bare RuAl(110) surface, surface Al atom (bonded to 6 Ru and 3 Al, and to C of the adsorbate; 0.1 Å below the adsorbate-free surface's top heavy atom) beside intact adsorbed phenol, coverage 1.00 per nm² | r²SCAN ΔSCF on r²SCAN+rVV10 geometries (remark: its lab check passed, but had no case like this) | Al 2p3/2 CLS relative to the substrate component 0.48 eV | Al 2p3/2 CLS in the initial-state approximation, relative to the substrate peak 0.64 eV | final-state relaxation term in BE(Al 2p3/2) − BE(substrate Al 2p3/2) -0.16 eV
clean (0001) face of Al$_{2}$O$_{3}$ in the alpha phase, surface Al atom (bonded to 3 O, and to Cl of the adsorbate; 0.4 Å above the adsorbate-free surface's top heavy atom; one of 2 alike) beside intact adsorbed AlMeCl2, coverage 0.73 per nm² | r²SCAN ΔSCF on r²SCAN+rVV10 geometries (remark: its lab check passed, but had no case like this) | Al 2p3/2 CLS relative to the substrate component 0.40 eV | Al 2p3/2 CLS in the initial-state approximation, relative to the substrate peak 0.11 eV | final-state relaxation term in BE(Al 2p3/2) − BE(substrate Al 2p3/2) 0.29 eV
am-SiO$_{2}$ with a surface OH concentration of 4.1 per nm², Al atom (bonded to 3 O of the surface) of the adsorbed product of the step O-H* + (O)2AlMe* → (O)3Al* + CH4 (earlier: AlMe3 monomer binds at O-H and loses Me as CH4, then the grafted group loses Me as CH4 to another O-H), coverage 0.69 per nm² | PBEsol ΔSCF on r²SCAN+rVV10 geometries (remark: not checked against measurements; one small patch, and a learned potential made the glass; the surface is metastable, as it has a lower form; the product may have lower forms) | aluminum 2p3/2 core-electron binding energy shift (ΔCEBE) from Al bonded to 3 C in an isolated Al(CH₃)₃ molecule 2.17 eV
bare AlN(10$\bar{1}$0) surface, surface Al atom (bonded to 3 N, and to C of the adsorbate; 0.1 Å above the adsorbate-free surface's top heavy atom) beside reacted AlEt3 (split into C4H10Al (on Al and N) and C2H5 (on Al)), coverage 1.08 per nm² | HSE06 ΔSCF on r²SCAN+rVV10 geometries (remark: its lab check passed, but had no case like this; other products may be lower) | Al 2p3/2 CLS relative to the substrate component -0.02 eV
β-Si$_{3}$N$_{4}$ (10$\bar{1}$0) facet functionalized with NH$_{2}$ at 4.5/nm² and NH at 4.5/nm², Al atom (bonded to 3 Cl, and to 2 N of the surface) of intact adsorbed AlCl3, coverage 0.76 per nm² | HSE06 ΔSCF on r²SCAN+rVV10 geometries (remark: not checked against measurements) | Al 2p3/2 BE shift from Al with 3 bonded Cl neighbors in AlCl$_{3}$ vapor -3.88 eV
adsorbate-free Mo (110) facet, Al atom (bonded to 3 H and N, and to 3 Mo of the surface) of intact adsorbed AlH3(NMe3), coverage 0.89 per nm² | PBEsol ΔSCF on r²SCAN+rVV10 geometries (remark: not checked against measurements; at best metastable, as a reacted form is lower) | core-level Al 2p3/2 binding-energy shift (relative to Al bonded to 3 H and N in gaseous AlH3(NMe3), after adding the adsorbate-free surface's work function) -0.54 eV